According to DFT (r2SCAN), the (11-20) MgSc2O surface [R3m, #160] (4.8 Å film) has an average distance from each atom to its closest neighbor of 2.338 Å, a slab thickness d between the centres of the outermost atoms of 3.255 Å and a separation of the closest pair of atoms of 2.032 Å.

According to DFT (r2SCAN), the (110) surface of Hf2RuRh [Fm-3m] (9.1 Å film) has an average distance from each atom to its closest neighbor of 2.717 Å, a slab thickness d between the centres of the outermost atoms of 6.976 Å and a separation of the closest pair of atoms of 2.619 Å.

At the DFT (PBEsol) level, the (010) surface of NiBi3 [Pnma] (8.2 Å film) shows an average distance from each atom to its closest neighbor of 2.568 Å, a slab thickness d between the centres of the outermost atoms of 6.606 Å and a separation of the closest pair of atoms of 2.455 Å.

At the DFT (r2SCAN) level, the (101) Co5InAl4 surface [P4/mmm, #123] (11.1 Å film) shows an average distance from each atom to its closest neighbor of 2.441 Å, a slab thickness d between the centres of the outermost atoms of 10.61 Å and a separation of the closest pair of atoms of 2.342 Å.

According to DFT (r2SCAN), the (100) surface of ScGeTe [P4/nmm] (9.6 Å film) has an average distance from each atom to its closest neighbor of 2.803 Å, a slab thickness d between the centres of the outermost atoms of 8.349 Å and a separation of the closest pair of atoms of 2.530 Å.

According to DFT (PBEsol), the (110) CrRh4 surface [I4/m, #87] (8.4 Å film) has an average distance from each atom to its closest neighbor of 2.545 Å, a slab thickness d between the centres of the outermost atoms of 7.241 Å and a separation of the closest pair of atoms of 2.519 Å.

At the DFT (r2SCAN) level, the (100) surface of Ga8Al3 [C2/m] (12.8 Å film) (remark: doubtful) shows an average distance from each atom to its closest neighbor of 2.751 Å and a separation of the closest pair of atoms of 2.696 Å.

At the DFT (r2SCAN) level, the (11-20) Ti4C2AsP surface [P-6m2, #187] (4.7 Å film) shows an average distance from each atom to its closest neighbor of 2.162 Å, a slab thickness d between the centres of the outermost atoms of 3.819 Å and a separation of the closest pair of atoms of 2.027 Å.

According to hybrid DFT (HSE06), the (110) elpasolite K2NaCrF6 surface (11.7 Å film) has an average distance from each atom to its closest neighbor of 2.102 Å, a slab thickness d between the centres of the outermost atoms of 11.17 Å and a separation of the closest pair of atoms of 1.857 Å.

According to DFT (PBEsol), the (110) Li2UBr6 surface [C2/m, #12] (11.4 Å film) has an average distance from each atom to its closest neighbor of 2.640 Å, a slab thickness d between the centres of the outermost atoms of 10.02 Å and a separation of the closest pair of atoms of 2.570 Å.

According to hybrid DFT (HSE06), the (010) surface of AgMnO2 [C2/m] (8.6 Å film) (remark: not the ground state) has an average distance from each atom to its closest neighbor of 1.961 Å, a slab thickness d between the centres of the outermost atoms of 7.283 Å and a separation of the closest pair of atoms of 1.888 Å.

At the DFT (PBEsol) level, the (100) surface of Ba2As [I4/mmm] (4.9 Å film) shows an average distance from each atom to its closest neighbor of 3.242 Å, a slab thickness d between the centres of the outermost atoms of 4.894 Å and a separation of the closest pair of atoms of 3.203 Å.